DFT results

1. an isolated pair of neutral Sc and Zn atoms, lowest electronic state found, relative to the separate atoms: scalar-relativistic MP2 (remark: not checked against measurements) interaction energy at a separation of 1.8 Å 4.660 eV, interaction energy at a separation of 2 Å 2.476 eV, interaction energy at a separation of 2.2 Å 1.429 eV, interaction energy at a separation of 2.4 Å 0.768 eV, interaction energy at a separation of 2.6 Å 0.327 eV